According to r²SCAN, an O atom (bonded to 2 In and 2 Zn; 2.88 Å from the defect) at interstitial H (charge +1; as a hydroxyl; nearest metals In at 2.7 Å, In at 2.8 Å, Zn at 2.8 Å, Zn at 2.8 Å and Ga at 3.1 Å) in amorphous indium gallium zinc oxide with an atomic ratio of In:Ga:Zn = 2:1:3 (remark: such values missed their lab check; a learned potential made the glass; includes a lasting rearrangement of the glass) has a ¹⁷O QCC (C_Q) of -3.74 MHz and an electric-field-gradient (EFG) asymmetry η of 0.38.
According to HISS, interstitial H near the interface of HfO2 on GaN(0001) (2.4 Å into the GaN from interface 2, the N face, (000-1), of GaN against HfO2, bonded to 1 N at charge +1, bonded to 3 Ga at charge -1) (remark: one site in one model; its depth differs with its charge; the same calculation in HSE06 missed its lab check) has a trap energy ET − EV for the +1/-1 transition, with respect to the GaN valence band of 3.99 eV.
At the r2SCAN + Kubo-Greenwood on PBEsol geometries level, randomly distributed substitutional Mg on Al sites in Al3Sc (#221) (2.9 per 100 lattice sites, or 4% of the Al sites, atoms at rest, averaged over directions) (remark: the extrapolation to zero broadening is over 20% unsure) shows a residual resistivity ρ0 of 4.0 μΩ cm and a specific residual resistivity of the defects ρ0/c of 1.4 μΩ cm per % of sites.
At the HSE06 on r2SCAN geometries level, 3C-SiC:V (F-43m, [V] = 1.5×10²¹ cm⁻³, 3.12% of Si sites) (periodic array of neutral dopants, at the undoped r2SCAN lattice, site symmetry -42m, no spin-orbit coupling) (remark: not checked against measurements; another form is close in energy, and other methods may prefer it; other states lie between the host-like edges) shows a calculated bandgap shift upon doping, measured between the host-like band edges of 0.105 eV and a calculated eigenvalue gap between occupied and empty bands of the doped system on the k-mesh used of 1.757 eV.
According to r2SCAN+rVV10, the reaction (O)2Al(OiPr)* + H2O → (O)2Al(OH)* + iPrOH (co-reactant's ligand exchange; following O-H* + AlMe2(OiPr) → O-AlMe(OiPr)* + CH4 and then O-H* + O-AlMe(OiPr)* → (O)2Al(OiPr)* + CH4; the grafted Al is bonded to two O, one OH and one Si of the surface) on amorphous SiO2 with 4.1 OH per nm² (1.45 nm² cell) (remark: one patch of a glass that a learned potential made) has a vacuum-aligned highest occupied eigenvalue of the slab in the final state without any gas-phase product of -8.21 eV, an E_LUMO − E_vac of the slab after reaction, with any gaseous byproduct removed of -1.92 eV and a shift in the cell's dipole toward the vacuum after the step and purge of any gaseous product, referenced to the pre-step surface of -0.36 e Å.
According to r²SCAN, an O atom (bonded to 3 In and 1 Ga; to 2 In and 1 Ga without the defect; 3.01 Å from the defect) at interstitial H (charge +1; as a hydroxyl; nearest metals Ga at 2.5 Å, In at 2.7 Å, In at 2.8 Å, Ga at 3.1 Å and In at 3.1 Å) in amorphous ternary oxide containing indium and gallium in a mole ratio of 2 to 1 (remark: not checked against measurements; a learned potential made the glass; includes a lasting rearrangement of the glass; without the cell's charged background, about 0.2 eV higher per unit of positive charge; with the core hole its sign may differ) has an O 1s BE shift (initial state only) vs. mean O BE of the defect-free film of 0.20 eV and an initial-state O 1s core-level binding energy shift relative to the same atom in the defect-free structure of 0.16 eV.
At the rev-vdW-DF2//r2SCAN+rVV10 level, the etch step (*Ge)(*GeH)2GeH + HBr(g) → (*GeH)2GeHBr + *GeH (HBr breaking the Ge-Ge back bond) on H-terminated Ge(110) (one H per surface Ge atom) (1.36 nm² cell) (remark: not checked against measurements) shows an adsorption energy ΔE_ads of the unreacted species (more negative = more strongly bound) of -0.18 eV and a product energy minus the sum of the isolated reactant energies of -0.26 eV.
At the r2SCAN on HSE06 geometries level, Be_B-Si_B in hexagonal BN (at the measured lattice, charge -1, spin 1/2, about C1 symmetry, nucleus: N with 1 B at 1.40 Å, 1 Be at 1.57 Å and 1 Si at 1.66 Å, 1.66 Å from the atom with the most spin) (remark: this charge is never the stable one) shows a CQ(¹⁴N) of -2.07 MHz and a spin density integrated over the atom's Voronoi cell of 0.096 electrons.
At the rev-vdW-DF2 level, the reaction Ti(C6H6)2* → Ti(C6H6)* + C6H6* on Si/Ti-terminated C54-TiSi2(131) (axes a < b < c) (remark: the saddle is mainly another motion than the bond's breaking) shows a dTS(Ti-C), breaking bond of 2.32 Å, an imaginary frequency of the transition state (magnitude, rigid slab) of 147 cm^-1, a net Bader charge of the adsorbate at the transition state of 0.02 e and a zero-point vibrational energy correction to the forward reaction barrier of -0.05 eV.
According to r2SCAN+rVV10, the band of the rock of CH3 bonded to Sn (the higher in wavenumber of 2 such; 2 modes per cell) at the reacting site after the step O-SnMe3* + H2O → O-SnMe2(OH)* + CH4 (earlier: SnMe4 binds at O-H and loses Me as CH4) on amorphous InGaZnO4 with 6.9 OH per nm² (1.2 nm² cell) (remark: such values missed their lab check in r2SCAN+rVV10; one small patch, and a learned potential made the glass; the product may have lower forms) has an intensity-weighted band centre (harmonic) of 816 cm^-1 and a harmonic wavenumber ν̃ of the deuterated analogue (D instead of H) of 619 cm^-1.
According to r²SCAN, Ru (#225) (in biaxial tension in (111), equal strains in the plane, free along its normal) (remark: not checked against measurements; run without spin, though a magnetic state lies lower at the highest stress; approximate; only a few wavevectors were tested) has a soft-phonon-limited theoretical strength (true stress) of 14.1 GPa and a critical biaxial engineering strain εc for the first instability of 2.1 %.
According to TASK, Ga on As's site near the interface of Al2O3 on cation-terminated In0.5Ga0.5As(001) (0.7 Å into the In0.5Ga0.5As from interface 2, the lower cation-terminated (001) face of In0.5Ga0.5As against Al2O3, at a site bonded to 2 Ga + 2 In) (remark: one site in one model; a metastable level in HSE06; its depth differs with its charge; the same calculation in HSE06 missed its lab check) has a trap energy ET − EV for the -1/-2 transition, with respect to the In0.5Ga0.5As valence band of 0.69 eV.